At the r2SCAN + Boltzmann transport with a constant relaxation time level, LuOs2 (space group P63/mmc) (r2SCAN structure) (remark: this method missed its lab check on Hall coefficients for a constant mean free path; a component's sign depends on the scattering that is assumed; so anisotropic that a polycrystal's value can lie far from the mean) shows an ordinary RH (B ∥ a, B → 0, 295 K) of 1.24 ×10⁻¹⁰ m³/C, an initial slope dρ_H/dB of the ordinary Hall resistivity at 295 K for B ∥ c (negative if electron-like) of -1.34 ×10⁻¹⁰ m³/C and an orientationally averaged weak-field ordinary Hall coefficient at 295 K of 0.381 ×10⁻¹⁰ m³/C. At the HSE06 on r2SCAN geometries level, a Ga atom (bonded to 4 O; 3.17 Å from the defect) at interstitial H (charge +1; as a hydroxyl; nearest metals Ga at 2.5 Å, In at 2.7 Å, Ga at 2.9 Å, Ga at 3.2 Å and In at 3.2 Å) in amorphous In-Ga mixed oxide with a molar In-to-Ga ratio of 3:1 (remark: such values missed their lab check; a learned potential made the glass) shows a ⁷¹Ga C_Q of -19.4 MHz. According to RPBE on r2SCAN geometries, one impact of a neutral 14.3 eV Xe atom on bare Pt(111) (incident at 45° from the normal, on a line that passes 0.92 Å from Pt at the top and 1.05 Å from Pt at the top, slab at 0 K, at the moment of the greatest force on the projectile) (remark: not checked against measurements; one trajectory, not a mean) has an E_pot − E_pot(slab at rest, projectile at ∞) of 7.71 eV. At the r2SCAN + T-matrix level, Cd incorporated on the Zn sublattice (Cd_Zn) in zincite (OZn) (charge state q = 0) (remark: not checked against measurements) shows a ν_res for phonon scattering of 2.1 THz. According to r2SCAN, interstitial H in amorphous In-Zn oxide (In:Zn = 2:1) (mean over sites, Fermi level at the conduction band minimum, against ½H2) (remark: a learned potential made the glass; not checked against measurements) has a defect formation energy, q = +1 of -1.38 eV. According to r2SCAN+rVV10, one CO molecule in densified SiO₂ glass (most favorable site in one cell, center to nearest glass atom 2.42 Å before insertion, shortest contact after insertion 2.60 Å for C–O, no thermal motion) (remark: the glass is a bond-switching model) has a guest harm. vib. freq. (highest, glass fixed) of 2200 1/cm, a 2nd highest harmonic frequency from the guest-only partial Hessian of 270 1/cm, a rigid-host harmonic frequency ω of guest mode 3 (in descending order of frequency) of 220 1/cm, a harmonic wavenumber ν̃ of the 4th highest guest mode in a rigid glass matrix of 140 1/cm, a harmonic wavenumber ν̃ of the 5th highest guest mode in a rigid glass matrix of 120 1/cm and a harmonic wavenumber ν̃ of the 6th highest guest mode in a rigid glass matrix of 100 1/cm. According to HISS + transition-state theory with r2SCAN prefactors, V_O in amorphous Ga-Zn-O (Ga:Zn = 5:1 at. ratio) (S6 (174-atom structural model)) (remark: a learned potential made the glass; not checked against measurements) has a base-10 logarithm of the defect diffusivity in cm²/s at 100 °C, Fermi energy at the conduction band edge, with trapping at charge 0 of -47.1, a base-10 logarithm of the defect diffusivity in cm²/s at 200 °C, Fermi energy at the conduction band edge, with trapping at charge 0 of -37.0, a base-10 logarithm of the defect diffusivity in cm²/s at 300 °C, Fermi energy at the conduction band edge, with trapping at charge 0 of -30.5 and a base-10 logarithm of the defect diffusivity in cm²/s at 400 °C, Fermi energy at the conduction band edge, with trapping at charge 0 of -25.9. According to PBEsol, the band of the rock of CH2 bonded to C and N (mixed with the rock of CH3 bonded to C; 3 modes per cell) at the reacting site after the step Si-H* + Hf(NEtMe)4 → Si-Hf(NEtMe)3* + HNEtMe on H-passivated Si(100)-2×1 surface made up of H–Si–Si–H dimers (in-plane cell area of 1.2 nm²) (remark: not checked against measurements; the product may have lower forms) has an absolute IR intensity A per cell (E-field perpendicular to the surface) of 0.1 km/mol. At the rev-vdW-DF2 on r2SCAN+rVV10 geometries level, the reaction Si-N + NH3 → Si-NH2 + H-N of one molecule with one Si-N bond in amorphous SiBCN network in which 8% of the atoms are hydrogen (simulation cell Si₂₈B₂₄N₅₄C₈H₁₀) (one typical site, r(Si–N) = 1.67 Å, CN of attacked Si = 3 N + 1 C, CN of leaving N = 3 Si, θ(Si–N–Si) = 124°, 140° from the reacting bond) (remark: not checked against measurements; the glass is a bond-switching model; this glass's gap and easiest reactions may be those of defects) shows an insertion energy of the intact molecule from the gas phase to a site beside the bond in the empty glass of 2.73 eV. According to harmonic transition-state theory on r2SCAN+rVV10//rev-vdW-DF2, SiHCl₂(ads) → SiHCl(ads) + Cl(ads) on the Ni(111) surface (remark: the same calculation in rev-vdW-DF2 missed its lab check on barriers) has a log₁₀ of the forward rate constant kf (s⁻¹) at 200 °C of 12.1, a log₁₀ of the forward rate constant kf (s⁻¹) at 300 °C of 12.1, a log₁₀ of the forward rate constant kf (s⁻¹) at 400 °C of 12.2 and a log10 of the backward rate constant in site⁻¹ s⁻¹ at 300 °C and unit coverages of 7.0. According to PBEsol, Cd migration along the Σ5 (210)[001] symmetric tilt grain boundary in fcc Cu (remark: the same calculation in r2SCAN missed its lab check) has an energy barrier for migration along [001] of the pair formed by Cd on a Cu site and a Cu vacancy of 1.38 eV and an energy barrier for migration along [12̄0] of the pair formed by Cd on a Cu site and a Cu vacancy of 1.38 eV. At the rev-vdW-DF2 level, a two-quintuple-layer α-In₂Se₃ slab with stacking sequence AbBcA-BaCcB and both tetrahedral sides turned away from the van der Waals gap (-2% in-plane biaxial strain, sites labeled bottom to top, uppercase for anions and lowercase for cations) (remark: not checked against measurements; a layer's own planes slip at some shifts, so it may keep its form only by symmetry) shows an absolute VBM position (referenced to the vacuum above) of -5.098 eV and a conduction band minimum relative to the top vacuum level of -4.577 eV. According to rev-vdW-DF2, the reaction Ti(CH3CH(CH3)O)2(NH2)* + H* → Ti(CH3CH(CH3)O)(NH2)* + CH3CH(CH3)OH* on N/Ti-terminated TiN(100) (remark: this method puts whole depositions too far uphill) has a reaction energy with each species adsorbed separately of 1.14 eV. According to rev-vdW-DF2, Al(NMe2)3 adsorbed on bare Ru(0001) (molecular adsorption, coverage 0.99 nm⁻²) has a shortest bond from adsorbate Al to surface Ru of 2.59 Å. At the PBEsol + Landauer transport level, F-decorated Σ3 (111)[11̄0] STGB of BCC Mo (interstitial, 1.45 solute atoms/nm²) (remark: the same calculation in r2SCAN missed its lab check on pure metals' clean boundaries; may not be converged) shows an excess specific resistance relative to the clean boundary of 0.032 fΩ m², a specific resistance (resistance × area) of 0.803 fΩ m², a ⟨R⟩, average electron reflection probability of 50.1 % and a conductance per area from the Landauer formula of 0.6242 ×10¹⁵ S/m². At the HSE06 + one-dimensional multiphonon theory level, a Si vacancy defect (Vac_Si) in 4H-CSi (space group P6₃mc, No. 186) (k-type Si site, M = 3 μB (q = -1), M = 2 μB (q = -2), metastable structure at q = -1) (remark: from an extrapolated curve; such values missed their lab check badly, and real capture can be far faster) shows a direct multiphonon-emission cross section for conduction-band electron capture at 300 K, q = -1 of 1e-19 cm², a direct multiphonon-emission cross section for conduction-band electron capture at 150 K, q = -1 of 2.5e-20 cm², a direct multiphonon-emission cross section for conduction-band electron capture at 450 K, q = -1 of 2.3e-19 cm², a nonradiative electron capture coefficient at 300 K, direct multiphonon emission, for a center initially in charge state -1 of 2e-12 cm³/s and an Eσ for electron capture near 300 K, initial charge state q = -1 of 0.05 eV. At the ωB97M-V//ωB97X-D3(BJ) level, gaseous BiPh⁺ (cation of: phenylbismuth) shows a ground state multiplicity M of 2. According to r2SCAN+rVV10, polar orthorhombic Hf₀.₅Zr₀.₅O₂ (space group Pca2₁) (in-plane cell vectors of the polar phase's (001) plane scaled by +1% biaxial strain, own orientation of lowest energy, one special quasi-random Hf₁₆Zr₁₆O₆₄ cell) has a volume per cation of 33.83 Å3 and a mean of the two in-plane normal stresses (positive in tension) of 3.0 GPa. At the harmonic transition-state theory on optB88-vdW//rev-vdW-DF2 level, MoOCl(a) → MoCl(a) + O(a) on the Si-terminated (110) face of Mo₃Si (remark: the same calculation in rev-vdW-DF2 missed its lab check on barriers; no saddle was found on the path) shows a log₁₀ of the forward rate constant kf (s⁻¹) at 200 °C of 4.3, a log₁₀ of the forward rate constant kf (s⁻¹) at 300 °C of 5.9, a log₁₀ of the forward rate constant kf (s⁻¹) at 400 °C of 7.1 and a log10 of the backward rate constant in site⁻¹ s⁻¹ at 300 °C and unit coverages of 8.4. According to DD-r2SCAN + one-dimensional multiphonon theory with HSE06 coupling, Ru on Ga's site in zinc-blende GaP (space group F-43m) (net spin 0 μB at charge +1 and 1 μB at charge 0) (remark: other routes probably dominate; such values missed their lab check badly, and real capture can be far faster) has a direct NMP hole capture cross section, 300 K, charge state 0 of 5e-22 cm². At the optB88-vdW//rev-vdW-DF2 level, the Ir deposition reaction IrH(PF₃)₄ (g) + 1/4 CH₃CH₂I (g) → Ir (s) + 4 PF₃ (g) + 1/2 CH₄ (g) + 1/4 HI (g) (remark: this method missed its lab check, putting depositions too far uphill) shows a ZPE-uncorrected reaction energy (electronic energies only) of 1.68 eV, a reaction Gibbs energy at 200 °C with all gaseous species at partial pressures of 1 bar of -1.18 eV, a reaction Gibbs energy at 300 °C with all gaseous species at partial pressures of 1 bar of -1.72 eV and a reaction Gibbs energy at 400 °C with all gaseous species at partial pressures of 1 bar of -2.25 eV. At the PBEsol on HSE06 geometries level, the vacancy–O complex (Vac_C–O_C) in cubic diamond (C) (charge -2, spin 1, about Cs symmetry, nucleus: C with 3 C at 1.49 to 1.50 Å, with the most spin) shows a ¹³C Fermi contact term a of 103 MHz, a dipolar ¹³C hyperfine coupling constant T (A∥ = a_iso + 2T) of 24.7 MHz and a net spin within the atom's Voronoi cell of 0.461 electrons. According to r2SCAN+rVV10, NO adsorbed on amorphous InGaZnO4 with 6.9 OH per nm² (coverage 0.86 per nm², intact) (remark: one small patch, and a learned potential made the glass; the surface is metastable, as it has a lower form) has a substrate deformation energy E_def,sub of 0.03 eV, a ΔE_def of the adsorbate of 0.00 eV, an interaction energy between the deformed adsorbate and the deformed surface of -0.46 eV, a non-local van der Waals contribution to the adsorption energy of -0.20 eV, a ΔZPE_ads of 0.03 eV and an ω_max of the adsorbate (harmonic) of 1859 1/cm. According to r2SCAN-D4/SMD//B3LYP-D4, the aqueous cleavage of the Si-O bond of Si(OH)2-O in the ring Si(OH)2O(SiH2O)3 (a cluster model of SiO2) by acid hydrolysis with H3O⁺ (1 M etchant, 3 more waters treated explicitly, associative channel) (remark: this method missed its lab check; the change with temperature is unreliable; probably too high, as the hydronium must stay beside the bond) has a log10 of the Eyring rate constant per bond (s⁻¹) at 80 °C and 1 M etchant of -1.9 and a log10 of the Eyring rate constant per bond (s⁻¹) at 160 °C and 1 M etchant of -1.1.